Task: estimate the GGA-PBE result for HfZrGe2O8 [I-4].
Answer: computed widest gap near the Fermi level 3.907 eV and computed gap between filled and empty levels 3.907 eV

Task: estimate the r²SCAN result for neutral V<sub>Si</sub> (site 2 of 2) in GeO<sub>8</sub>Si<sub>3</sub> [C2] (48-site supercell).
Answer: net spin moment of the cell 4 μB and largest spin moment on one atom 0.745 μB

Task: estimate the GGA-PBE result for a neutral P vacancy in In2GaPAs2 [P3m1] (24-atom cell).
Answer: mean outward shift of the defect site's first shell of neighbours -0.091 Å and largest shift of a host atom 0.217 Å

Task: estimate the GGA-PBEsol result for AlGa2N3 [Cmc21].
Answer: density 5.213 g/cm³, mean distance to the nearest neighbour 1.908 Å, lattice constant a 9.474 Å, lattice constant b 5.467 Å, lattice constant c 5.128 Å and mean distance from Al to its 4 nearest neighbours 1.891 Å